DFT results

hexagonal Al3RuTa2 [P6_3/mmc, #194] by SevenNet-0 (machine-learned potential) -> volume 15.6 Å³ per atom
tetragonal TlNa2PS4 [I-42m, #121], (100) surface plane, 14.1 Å film by LDA -> ionization potential 5.90 eV
orthorhombic Rh6Zr5Sc [Cmmm, #65], (010) surface plane, 20.7 Å film by HSEsol -> density of states within about 0.2 eV of the Fermi level 0.624 states/eV per atom
Fe5Ga [C2/m], (100) surface, 10.3 Å film by r²SCAN -> density of states within about 0.2 eV of the Fermi level 0.496 states/eV per atom, spin polarisation near the Fermi level -33.97 %, largest spin moment on one atom 2.995 μB
monoclinic cobalt phosphosulphide [P2_1/c, #14] by r²SCAN -> hole mass (harmonic mean over directions) 0.343 m_e
hexagonal Mo3TaSe8 [P-6m2, #187] by rev-vdW-DF2 -> density of states within about 0.4 eV of the Fermi level 0.223 states/eV per atom
monoclinic La6GeTe3S2 [C2/m, #12], P_Te defect (site 2 of 2), 1 in 9 by r²SCAN+SOC -> density of states within about 0.4 eV of the Fermi level 0.448 states/eV per atom
orthorhombic Co2RhHf3 [Cmmm, #65] by PBEsol+DMFT -> largest lasting moment of a d shell in the paramagnet 0.521 μB, largest instantaneous moment of a d shell 1.495 μB, mass enhancement of the quasiparticles 1.597